formula, symmetry, system, functional, result
AlTaS4, "Cmmm, no. 65", uniaxial [100] strain of -2%, revPBE, calculated band-gap energy 0.0 eV
TiCu, "P3m1, no. 156", -, GGA-PBEsol, density of states within about 0.2 eV of the Fermi energy 0.993 states/eV per atom